Simulation summary

crystal	space group	case	method	largest single-site spin moment (m_max) [μ_B]
tetragonal Ag2MnGeS4	#82	spins parallel	r2SCAN	4.329